PbSi5N8 (R-3m, no. 166) (biaxial ε∥ = +0.75%, (0001) plane) was studied in GFN1-xTB (tight binding), where its volume equals 10 Å³/atom.
ordered NbW0.5Mo0.5S4 (P-6m2, no. 187) (uniaxial ε_[11-20] = +1%, ε⊥ = 0) was studied in GFN1-xTB (tight binding) (remark: doubtful: it relaxed to a cell whose proportions differ from the given one's by over 8%), where its computed bandgap energy equals 0.0 eV.